Calculated properties

crystal & space group & case & method & result \\
\hline
ordered Ta$_{0.5}$Nb$_{0.5}$P & C2 & - & r²SCAN & lattice parameter a 4.710 angstrom; lattice parameter b 11.43 angstrom; c lattice constant 7.445 angstrom \\
rhombohedral KNbO3 & R3m & In substituting for Nb, 1 in 7 & PBEsol & lattice parameter a 5.694 angstrom; c lattice constant 6.983 angstrom; average bond length at the dopant site (6 nearest neighbors) 2.136 angstrom; atomic volume change ΔΩ/Ω$_{0}$ 1.883 % \\
Ta2Se & - & sheet & r²SCAN & lattice parameter a 3.374 angstrom; thickness excluding van der Waals radii 7.217 angstrom \\
rhombohedral LiNbO$_{3}$ & R3c & Pt$_{Li}$ defect, on 1 of 14 sublattice sites & r²SCAN & lattice parameter a 5.162 angstrom; c lattice constant 13.94 angstrom; average bond length at the dopant site (6 nearest neighbors) 2.325 angstrom; atomic volume change ΔΩ/Ω$_{0}$ 1.367 % \\
intermetallic SrCaPtAu & F$\bar{4}$3m & - & r²SCAN & lattice parameter a 7.288 angstrom; mass density 8.918 g cm⁻³; average nearest-neighbour interatomic distance 3.156 angstrom; separation of the closest pair of atoms 3.156 angstrom \\
vanadium molybdenum silicide (V$_{3}$Mo$_{3}$Si$_{2}$) & R32 & - & r²SCAN & lattice parameter a 6.753 angstrom; c lattice constant 8.272 angstrom; mass density 7.577 g cm⁻³; average nearest-neighbour interatomic distance 2.449 angstrom; average distance from V to its 14 nearest neighbors 2.772 angstrom \\
magnesium cadmium zinc oxide (MgCdZn$_{2}$O$_{4}$) & P2/m & - & r²SCAN & lattice parameter a 5.353 angstrom; lattice parameter b 3.091 angstrom; c lattice constant 5.392 angstrom \\
Bi$_{3}$Se$_{3}$O & P6$_{3}$/m & - & r²SCAN & lattice parameter a 8.694 angstrom; c lattice constant 6.107 angstrom \\